Computed values

| Formula | Space group | Case | measured | Theory | Remark | Result |
|---|---|---|---|---|---|---|
| PbCdTe₂ | #166 | neutral Cd-on-Te antisite defect (Cd_Te), 28-atom cell | - | WC | - | net spin magnetic moment per cell 0.004 μ_B; highest spin magnetic moment among all atomic sites 0.000 μ_B |
| In₂GaAl₂As₅ | #8 | - | - | DFT-LDA | - | hole effective mass (harmonic mean over directions) 0.098 m₀ |
| Cu₂InAl₃ | #42 | (110) face, 4.3 Å film | - | DFT (PBE) | - | surface energy per unit area 0.89 J m⁻² |
| PdNb₂S₆ | - | two-dimensional (2D) nanosheet | - | DFT (PBEsol) | - | calculated electronic band gap 0.00 eV |
| InScN2 | Pmmn | - | - | DFT (PBE) | - | effective mass of electrons 0.23 m₀ |
| zinc-blende BN | - | (110) face, 12.8 Å film | BN (cubic, F-43m): electron affinity -0.3 eV | DFT (PBEsol) | - | EA 4.28 eV |
| Ti₂PtPdSi₂ | #31 | (100) face, 7.6 Å film | - | RPBE | - | work function 4.35 eV |
| WMoN | P2/m | - | - | DFT (PBE) | - | minimum nearest-neighbour distance 2.147 Å |
| NiH | #225 | (001) face, 7.4 Å film | - | DFT (PBEsol) | doubtful | N(E) within ~0.2 eV of EF 0.501 states/eV per atom |
| LiSrN | #131 | neutral native N interstitial (Nᵢ), 24-atom cell | - | PBE+D3 | - | net spin magnetic moment per cell 1 μ_B; highest spin magnetic moment among all atomic sites 0.399 μ_B |
| Li₂Mg | #63 | (100) face, 12.2 Å film | - | r2SCAN+D3(BJ) | - | surface energy per unit area 0.76 J m⁻² |
| WMo₃S₈ | #8 | - | - | PBE+D3(BJ) | - | ΔHf -0.99 eV atom⁻¹ |
| GeSi₉C₄ | #8 | neutral C-on-Si antisite defect (C_Si) (site 9 of 9), 42-atom cell | - | r2SCAN meta-GGA | - | N(E) within ~0.4 eV of EF 0.077 states/eV per atom |
| NbP | #109 | Se on the P site (Se_P), under -2% of biaxial strain in the (001) plane, 1 in 18 | - | DFT (PBE) | doubtful | energy of substitution 0.64 eV |
| Nb₂CN | #44 | - | - | DFT (PBE) | - | lattice parameter a 3.008 Å; b-axis lattice constant 5.737 Å; lattice constant c 5.213 Å |
| fcc Co | - | - | a = 3.55 Å (fcc (β), 293 K), density 8.8 g/cm³ (fcc, 298 K) | DFT (PBE) | - | lattice parameter a 3.523 Å; crystallographic density Dx 8.949 g/cc; mean NN distance 2.491 Å; minimum nearest-neighbour distance 2.491 Å |
| WMoGe₂Si₂ | #12 | (110) face, 9.1 Å film | - | DFT (PBE) | - | surface energy per unit area 1.77 J m⁻² |
| Sn₃PbSe₄ | - | two-dimensional (2D) nanosheet | - | DFT (PBE) | doubtful: it includes the strain energy of another functional's geometry | ΔHf -0.42 eV atom⁻¹ |
| H₂Cd₂O₂BrCl | #156 | S on the Br site (S_Br), 11.1% S | - | DFT (PBEsol) | - | lattice parameter a 3.681 Å; lattice constant c 10.46 Å; average distance from the impurity site to the 6 nearest atoms 2.723 Å; relative change in mean atomic volume -0.266 % |
| CaAl2PbSi | P3m1 | (11-20) surface, 6.5 Å film | - | DFT-LDA | doubtful: it includes the strain energy of another functional's geometry | surface energy per unit area 0.84 J m⁻² |
| Zn3STe2 | I-4m2 | - | - | DFT-LDA | - | atomic volume 24.2 Å^3/atom |
| In | #139 | (100) face, 15.4 Å film | - | DFT-LDA | doubtful | N(E) within ~0.2 eV of EF 0.382 states/eV per atom |
| ZrTe₂ | #164 | two-dimensional (2D) nanosheet, 3 layers | - | r2SCAN meta-GGA | - | work function 4.98 eV |
| TaNbGa₆ | #123 | Cd on the Ga site (Cd_Ga) (next to 8 Ga and 4 Ta), 1 in 24 | - | r2SCAN meta-GGA | - | N(E) within ~0.4 eV of EF 0.178 states/eV per atom |